{"formula": "KLaThTe4", "sg": "I212121, No. 24", "xc": "r2SCAN+rVV10", "E_form [eV per atom]": -1.59}
{"formula": "K2HgSnTe4", "sg": "I-42m, No. 121", "xc": "PBE", "E_form [eV per atom]": -0.57}
{"formula": "LiLu2NbO6", "sg": "R3, No. 146", "xc": "HSE06", "E_form [eV per atom]": -3.10}
{"formula": "ordered Rb0.5Li0.5N3", "sg": "I4/mcm, No. 140", "xc": "r2SCAN", "E_form [eV per atom]": -0.16}
{"formula": "CdCrF6", "sg": "R-3, No. 148", "xc": "PBE", "E_form [eV per atom]": -2.37}
{"formula": "SrBiO2Cl", "sg": "P4/mmm, No. 123", "xc": "r2SCAN+rVV10", "E_form [eV per atom]": -2.20}
{"formula": "U4Rh2C3", "sg": "P4/mmm, No. 123", "xc": "PBE", "E_form [eV per atom]": -0.26}
{"formula": "AcO(N3)", "sg": "P4/nmm, No. 129", "xc": "r2SCANh", "E_form [eV per atom]": -1.35}
{"formula": "ordered Ta1.5Nb0.5Ni", "sg": "F222, No. 22", "xc": "r2SCAN", "E_form [eV per atom]": -0.21}
{"formula": "Fe2CrO4F2", "sg": "P42/mnm", "xc": "r2SCAN+rVV10", "E_form [eV per atom]": -2.08}
{"formula": "Tl4Fe3Cl12", "sg": "C2/m, No. 12", "xc": "r2SCAN+U+rVV10", "E_form [eV per atom]": -1.16}
{"formula": "Ta2CP", "sg": "P63/mmc, No. 194", "xc": "r2SCAN", "E_form [eV per atom]": -0.83}
{"formula": "V3GaN", "sg": "Cmcm, No. 63", "case": "nonmagnetic calculation", "xc": "r2SCAN", "E_form [eV per atom]": -0.77}
{"formula": "Cs3AgFeO4", "sg": "C2/c", "xc": "r2SCAN", "E_form [eV per atom]": -1.30}
{"formula": "CuHgInI6", "sg": "C2, No. 5", "xc": "r2SCAN+rVV10", "E_form [eV per atom]": -0.39}
{"formula": "yttrium hafnate (Y2Hf2O7)", "sg": "Cmcm, No. 63", "xc": "r2SCAN", "E_form [eV per atom]": -3.80}